Simulation summary

* NaB4N4H [P21/c]: r²SCAN E_f -1.07 eV atom⁻¹
* Al3GaO6 [P2_1, No. 4]: r²SCAN E_f -2.90 eV atom⁻¹
* ThCu2SrS4 [C2/m, No. 12]: r²SCAN E_f -1.52 eV atom⁻¹
* Zn14AgTlS16 [Cm, No. 8]: r2SCANh E_f -0.91 eV atom⁻¹
* ZnV2O6 [Cmce]: r²SCAN E_f -2.32 eV atom⁻¹
* Sc6Ti20IrN27 [Fm-3m]: r²SCAN E_f -1.87 eV atom⁻¹
* Ta2Hf2C3 [C2/m, No. 12]: PBEsol E_f -0.84 eV atom⁻¹
* LiRbO [Pnma, No. 62]: r²SCAN E_f -1.52 eV atom⁻¹
* Ni11CuIn2AlTe2 [I4mm]: r²SCAN E_f -0.15 eV atom⁻¹
* TcPt4 [P63/mmc], no spin: r²SCAN E_f -0.09 eV atom⁻¹
* sodium sulfate [Fddd, No. 70]: r2SCAN+rVV10 E_f -2.01 eV atom⁻¹ [experiment: Na2SO4 (II): formation enthalpy = -330.9 kcal/mol, or -2.0499 eV/atom (298 K)]
* GaGeH3CO3 [P-31c, No. 163]: r2SCAN+D4 E_f -1.13 eV atom⁻¹
* TaBiLi2O6 [P222_1, No. 17]: r2SCAN+rVV10 E_f -2.14 eV atom⁻¹
* Bi2Ca4Se [Fd-3m, No. 227]: r²SCAN E_f -1.21 eV atom⁻¹
* RuV5 [Cmmm, No. 65]: r²SCAN E_f -0.24 eV atom⁻¹
* AsPSe3 [Pnn2, No. 34]: r2SCAN+D4 E_f -0.10 eV atom⁻¹
* Ga15La8TlO36 [Pm, No. 6]: r2SCANh E_f -2.55 eV atom⁻¹
* LiCsO [Cmce, No. 64]: HSE06 E_f -1.38 eV atom⁻¹
* MgIn9 [P2/m]: r2SCAN+rVV10 E_f -0.03 eV atom⁻¹
* Sn3AlCd3Cu8GdSe4S12 [Pm, No. 6]: r²SCAN E_f -0.66 eV atom⁻¹
* Pd2Rh3Nb [P-3m1, No. 164]: r²SCAN E_f -0.37 eV atom⁻¹
* tetragonal bismuth oxybromide [P4/nmm, No. 129]: LDA E_f -1.30 eV atom⁻¹ [experiment: formation enthalpy = -297 kJ/mol]
* Mg5In2Ga4O24P4 [C2/m, No. 12]: r²SCAN E_f -2.44 eV atom⁻¹
* Ir3PtPb4O14 [R-3m, No. 166]: r²SCAN E_f -1.06 eV atom⁻¹